crystal; case; theory; remark; 0 K dissociation energy [eV]
the gas-phase dissociation SiF(OH)⁻ → Si(OH) + F⁻; -; ωB97M-V//ωB97X-D3(BJ); "not checked against measurements; more diffuse functions might bind the anion more; the ion is at best metastable"; 3.10
gas-phase dissociation n-C3F7OCF=CF2⁻ → CF2OCFCF2 + C2F5⁻; parent molecule: perfluoro(propyl vinyl ether); ωB97M-V//ωB97X-D3(BJ); not checked against measurements; 2.44
gas-phase fragmentation of the CoH(CO)3⁻ anion to H⁻ and neutral Co(CO)3; -; ωB97M-V//ωB97X-D3(BJ); "not checked against measurements; unsure, as CCSD(T) disagrees; the double hybrid and the other functionals disagree"; 3.02
gas-phase fragmentation of the YH3⁻ anion to H⁻ and neutral YH2; -; ωB97M-V//ωB97X-D3(BJ); not checked against measurements; 3.07
gas-phase dissociation RuH2(CO)⁺ (rearranged) → RuH2 + CO⁺; -; ωB97M-V//ωB97X-D3(BJ); "not checked against measurements; a ground state's spin is unsure"; 8.46
elimination of neutral PH3 from gaseous InCl3(PH3)⁻ (a loosely bound anionic complex) to form InCl3⁻; -; ωB97M-V//ωB97X-D3(BJ); not checked against measurements; 0.13
gas-phase fragmentation of the GaCl(NH2)2⁻ anion to Cl⁻ and neutral Ga(NH2)2; -; ωB97M-V//ωB97X-D3(BJ); not checked against measurements; 1.39
gas-phase dissociation Mo(NtBu)2F2⁻ → Mo(NtBu)F2 + NtBu⁻; -; ωB97M-V//ωB97X-D3(BJ); "not checked against measurements; the double hybrid and the other functionals disagree"; 5.36
the gas-phase dissociation As(NMe2)2⁻ → As(NMe2) + NMe2⁻; -; ωB97M-V//ωB97X-D3(BJ); "not checked against measurements; a ground state's spin is unsure"; 2.74
gas-phase dissociation SnCpCl3⁻ → SnCl3⁻ + Cp; -; ωB97M-V//ωB97X-D3(BJ); not checked against measurements; 0.13
gas-phase fragmentation of the RuBr(CO)4⁻ anion to Br⁻ and neutral Ru(CO)4; -; ωB97M-V//ωB97X-D3(BJ); not checked against measurements; 1.86
dissociation of gaseous GaCl3(OH2)⁺ into GaCl2(OH2) and Cl⁺; -; ωB97M-V//ωB97X-D3(BJ); not checked against measurements; 6.85